{"formula": "single W adatom on the Ru(0001) surface whose outermost layer is one-quarter Ni", "xc": "r2SCAN+rVV10", "remark": "not checked against measurements; the added element's arrangement is assumed", "hopping diffusion barrier in the easiest direction [eV]": 0.837}
{"formula": "single Ru adatom on 3% biaxially tensile-strained Cu(110)", "xc": "RPBE", "remark": "not checked against measurements; the adatom is metastable, as it's lower once it enters or rearranges the surface", "hopping diffusion barrier in the easiest direction [eV]": 0.365, "hopping diffusion barrier in the second easiest direction [eV]": 1.546, "barrier for exchange with a surface atom [eV]": 0.327}
{"formula": "single W adatom on the Mo(100) surface", "xc": "r2SCAN+rVV10", "remark": "this method missed its lab check on barriers; the slab's magnetism may be an artefact", "hopping diffusion barrier in the easiest direction [eV]": 2.243, "barrier for exchange with a surface atom [eV]": 1.535}
{"formula": "a single Cr adatom on bare θ-TaN(0001), ending in Ta", "xc": "r2SCAN+rVV10", "remark": "this method missed its lab check on barriers; the program warned about an electronic state; the slab's magnetism may be an artefact", "hopping diffusion barrier in the easiest direction [eV]": 0.097}
{"formula": "single Mo adatom on the Co(0001) surface whose outermost layer is one-quarter Mg", "xc": "r2SCAN+rVV10", "remark": "not checked against measurements; the adatom is metastable, as it's lower once it enters or rearranges the surface; the added element's arrangement is assumed", "hopping diffusion barrier in the easiest direction [eV]": 1.015, "barrier for exchange with a surface atom [eV]": 0.905}
{"formula": "a single Ru adatom on W(110) with Co in a quarter of its top layer", "xc": "RPBE", "remark": "not checked against measurements; the added element's arrangement is assumed", "hopping diffusion barrier in the easiest direction [eV]": 0.870}
{"formula": "a single Ag adatom on Si(111), with one H on each top Si atom", "xc": "r2SCAN+rVV10", "remark": "this method missed its lab check on barriers; may depend on the cell and k-mesh", "hopping diffusion barrier in the easiest direction [eV]": 0.087}
{"formula": "lone cobalt adatom on a pseudomorphic W monolayer film on Ta(110)", "xc": "PBEsol", "remark": "not checked against measurements; the added element's arrangement is assumed", "hopping diffusion barrier in the easiest direction [eV]": 0.616}
{"formula": "single Ni adatom on the Ir(111) surface", "xc": "PBEsol", "remark": "the same calculation in r2SCAN+rVV10 missed its lab check on barriers; functionals disagree on its spin", "hopping diffusion barrier in the easiest direction [eV]": 0.223}
{"formula": "single Al adatom on bare Ti-terminated TiN(111)", "xc": "rev-vdW-DF2", "remark": "the same calculation in r2SCAN+rVV10 missed its lab check on barriers; the program warned about an electronic state", "hopping diffusion barrier in the easiest direction [eV]": 0.179}
{"formula": "single Mo adatom on diamond(111), with one H on each top C atom", "xc": "rev-vdW-DF2", "remark": "the same calculation in r2SCAN+rVV10 missed its lab check on barriers; the adatom is metastable, as it's lower once it enters or rearranges the surface; it has partly or wholly broken a bond of the surface", "hopping diffusion barrier in the easiest direction [eV]": 1.785}